Calculated properties

trigonal CuOSc (space group #147) | r2SCAN | mean atomic volume: 13.2 Å³ per atom